Simulation summary

* Ba3La4S9 [R3]: r2SCAN+D3(BJ)-ATM (remark: doubtful) hole eff. mass (directional harmonic avg.) 1.199 m₀
* KLaIn2I6 [R3]: PBEsol hole eff. mass (directional harmonic avg.) 0.746 m₀, modulus of rigidity (Hill average) 2.29 GPa, E_Hill 6.42 GPa, elastic stiffness c11 16.61 GPa, elastic stiffness c12 13.46 GPa
* TlHBr [Immm, No. 71]: r2SCAN (remark: doubtful) hole eff. mass (directional harmonic avg.) 0.656 m₀
* RaAuSeF [P4/nmm]: EV93 hole eff. mass (directional harmonic avg.) 0.593 m₀
* MgSnAsP [I2₁2₁2₁, No. 24]: r2SCAN+D3(BJ) hole eff. mass (directional harmonic avg.) 0.267 m₀
* RbMgCsF₄ [I4mm, No. 107]: rev-vdW-DF2 hole eff. mass (directional harmonic avg.) 2.245 m₀
* Na3SbS2Se2 [Fmm2]: r2SCAN+rVV10 hole eff. mass (directional harmonic avg.) 0.783 m₀
* K₄SeTe [R-3m, No. 166]: r2SCAN (remark: doubtful: two programs disagree under PBEsol) hole eff. mass (directional harmonic avg.) 2.253 m₀
* Cd₂Zn₂SeS₃ [C2, No. 5]: BEEF-vdW hole eff. mass (directional harmonic avg.) 0.318 m₀
* ZnHgSSe [Cc, No. 9]: r2SCAN hole eff. mass (directional harmonic avg.) 0.183 m₀, largest normal-mode wavenumber at the simulation cell's Brillouin-zone center 304.5 cm^-1, enthalpy of mixing ΔH_mix from the I-42d end members Hg₂SSe and Zn₂SSe 5.977 meV per atom
* MnGa2O4 [I-4]: PBEsol (remark: doubtful: the gap is so narrow that the bands may be inverted) hole eff. mass (directional harmonic avg.) 4.202 m₀
* InSiCN [P3m1, No. 156]: rMGGAC hole eff. mass (directional harmonic avg.) 0.575 m₀
* SrGaAlS₄ [P4/nbm, No. 125]: BLYP hole eff. mass (directional harmonic avg.) 1.001 m₀
* Ge₆SSe₄Te [P3m1, No. 156]: MVS (remark: doubtful: the gap is so narrow that the bands may be inverted) hole eff. mass (directional harmonic avg.) 0.194 m₀
* LiTaN₂ [R-3m, No. 166]: r2SCAN (remark: doubtful) hole eff. mass (directional harmonic avg.) 0.795 m₀
* HfSn2S5Se [P3m1]: PBEsol hole eff. mass (directional harmonic avg.) 0.310 m₀
* NaKHgTe [F-43m]: MS-B86bl hole eff. mass (directional harmonic avg.) 0.535 m₀
* Ba₂SeH₂ [P-3m1, No. 164]: mBEEF hole eff. mass (directional harmonic avg.) 0.758 m₀
* RbKSb₂S₄ [C2, No. 5]: TASK hole eff. mass (directional harmonic avg.) 1.431 m₀
* Al₅P₃Sb₂ [R3m, No. 160]: r2SCAN+D3(BJ) hole eff. mass (directional harmonic avg.) 0.301 m₀
* LiCa4Ga3N6 [Im-3m]: r2SCAN hole eff. mass (directional harmonic avg.) 0.767 m₀
* Li2In2S3Se [C2]: r2SCAN hole eff. mass (directional harmonic avg.) 0.621 m₀
* SrHfAs₂O₈ [P-3m1, No. 164]: r2SCAN hole eff. mass (directional harmonic avg.) 2.290 m₀
* Rb2PdF6 [P-3m1]: r2SCAN (remark: doubtful) hole eff. mass (directional harmonic avg.) 7.306 m₀
* Ag₂H₆N₂IBr [Pm, No. 6]: r2SCAN+D3(BJ) (remark: doubtful) hole eff. mass (directional harmonic avg.) 1.811 m₀
* NaLaTe₂ [P-3m1, No. 164]: r2SCAN hole eff. mass (directional harmonic avg.) 0.494 m₀
* Ba3Pb2SnS6 [C2]: WC hole eff. mass (directional harmonic avg.) 0.808 m₀, enthalpy of mixing ΔH_mix from the C2/m end members Ba₅SnS₆ and Pb₅SnS₆ 2.047 meV per atom
* RbLiGeF₆ [P312, No. 149]: TASK (remark: doubtful) hole eff. mass (directional harmonic avg.) 7.954 m₀
* TiPt₂S₆ [C2/m, No. 12]: r2SCAN hole eff. mass (directional harmonic avg.) 1.188 m₀
* LiTlS [P3m1, No. 156]: SCAN+rVV10 hole eff. mass (directional harmonic avg.) 0.414 m₀
* Sr₂CAs₂ClBr [Cm, No. 8]: rSCAN hole eff. mass (directional harmonic avg.) 0.732 m₀
* Rb2SrSn2Se4 [C2/m]: LDA (remark: doubtful) hole eff. mass (directional harmonic avg.) 0.584 m₀